Computed values

Q: What does r2SCAN + T-matrix give for the Co_B defect in cubic BAs (#216) (-1 charge state with 3 unpaired e⁻) (remark: not checked against measurements; leaves out scattering by the defect's spin or reorientation)?
A: The f_res,min from the phonon scattering phase shifts, sharp or broad resonance is 3.9 THz.

Task: estimate the r2SCAN + T-matrix result for the Mn_Sn defect in cassiterite (SnO2) (charge state 0, 3 unpaired spins) (remark: not checked against measurements; leaves out scattering by the defect's spin or reorientation).
Answer: f_res,min from the phonon scattering phase shifts, sharp or broad resonance 4.4 THz

Task: estimate the HSE06 (partly with r2SCAN force constants) + T-matrix result for the Ti_Si defect in Si-I (charge-neutral) (remark: not checked against measurements; from a small supercell, whose images affect the defect strongly).
Answer: f_res,min from the phonon scattering phase shifts, sharp or broad resonance 2.8 THz

Task: estimate the PBEsol (partly with r2SCAN force constants) + T-matrix result for Cr on Ga's site in zinc-blende GaP (F-43m) (charge -1, 4 unpaired electrons) (remark: not checked against measurements; the defect's scattering is probably a little low; a charged defect's resonance can depend on the cell's size; leaves out scattering by the defect's spin or reorientation; rough, as its electronic state depends on the k-points; sensitive to a small gap between the defect's levels).
Answer: f_res,min from the phonon scattering phase shifts, sharp or broad resonance 0.97 THz

Q: What does HSE06 (partly with r2SCAN force constants) + T-matrix give for the H_i defect in zinc blende AlAs (#216) (q = +1) (remark: not checked against measurements; the defect's scattering is probably a little low; a charged defect's resonance can depend on the cell's size; rough, as an atom is too loosely held to be harmonic)?
A: The f_res,min from the phonon scattering phase shifts, sharp or broad resonance is 1.8 THz.

Task: estimate the PBEsol (partly with r2SCAN force constants) + T-matrix result for the Bi_Ga defect in alpha-GaN (q = +2) (remark: not checked against measurements; the defect's scattering is probably a little low; a charged defect's resonance can depend on the cell's size; from a small supercell, whose images affect the defect strongly).
Answer: f_res,min from the phonon scattering phase shifts, sharp or broad resonance 2.9 THz

Task: estimate the r2SCAN + T-matrix result for interstitial W in zinc-blende BP (F-43m) (neutral) (remark: not checked against measurements; rough, as a distortion around the defect is nearly unstable; its structure depends on the supercell's size).
Answer: f_res,min from the phonon scattering phase shifts, sharp or broad resonance 2.5 THz

Task: estimate the HSE06 (partly with r2SCAN force constants) + T-matrix result for a vacancy on C's site in 4H-SiC (P63mc) (4H polytype, quasi-cubic (k) C site, charge +2) (remark: not checked against measurements; the defect's scattering is probably a little low; a charged defect's resonance can depend on the cell's size; from a small supercell, whose images affect the defect strongly; a lower structure may have been missed; this charge state may not be the stable one).
Answer: f_res,min from the phonon scattering phase shifts, sharp or broad resonance 4.7 THz

Q: What does PBEsol (partly with r2SCAN force constants) + T-matrix give for the As_i defect in m-HfO2 (q = +3) (remark: not checked against measurements; the defect's scattering is probably a little low; a charged defect's resonance can depend on the cell's size; the host's anharmonic force constants fit less well than usual)?
A: The f_res,min from the phonon scattering phase shifts, sharp or broad resonance is 3.0 THz.

Task: estimate the r2SCAN + T-matrix result for the Ta_Al defect in B3 AlP (charge state 0, 2 unpaired spins) (remark: not checked against measurements; leaves out scattering by the defect's spin or reorientation).
Answer: f_res,min from the phonon scattering phase shifts, sharp or broad resonance 2.2 THz

Q: What does r2SCAN + T-matrix give for the Si_i defect in B1 N1 (#216) (charge-neutral) (remark: not checked against measurements)?
A: The f_res,min from the phonon scattering phase shifts, sharp or broad resonance is 5.8 THz.

Q: What does PBEsol (partly with r2SCAN force constants) + T-matrix give for the F_i defect in zinc blende InP (q = -1) (remark: not checked against measurements; the defect's scattering is probably a little low; a charged defect's resonance can depend on the cell's size)?
A: The f_res,min from the phonon scattering phase shifts, sharp or broad resonance is 2.9 THz.

Q: What does PBEsol (partly with r2SCAN force constants) + T-matrix give for the Cu_i defect in rock salt MgO (q = +1) (remark: not checked against measurements; the defect's scattering is probably a little low; a charged defect's resonance can depend on the cell's size; rough, as an atom is too loosely held to be harmonic)?
A: The f_res,min from the phonon scattering phase shifts, sharp or broad resonance is 1.1 THz.

Q: What does PBEsol (partly with r2SCAN force constants) + T-matrix give for As on N's site in beta-Si3N4 (P63/m) (6h N site, charge +2, As relaxed off the site, like an interstitial beside a vacancy) (remark: not checked against measurements; the defect's scattering is probably a little low; a charged defect's resonance can depend on the cell's size; this method makes the pure crystal's conductivity far too high)?
A: The f_res,min from the phonon scattering phase shifts, sharp or broad resonance is 2.7 THz.

Task: estimate the HSE06 (partly with r2SCAN force constants) + T-matrix result for the H_i defect in α-Al2O3 (#167) (q = +1) (remark: not checked against measurements; the defect's scattering is probably a little low; a charged defect's resonance can depend on the cell's size).
Answer: f_res,min from the phonon scattering phase shifts, sharp or broad resonance 10 THz

Task: estimate the HSE06 (partly with r2SCAN force constants) + T-matrix result for the Si_i defect in C (#227) (net charge: -1, unpaired electrons: 1) (remark: not checked against measurements; leaves out scattering by the defect's spin or reorientation; from a small supercell, whose images affect the defect strongly).
Answer: f_res,min from the phonon scattering phase shifts, sharp or broad resonance 7.7 THz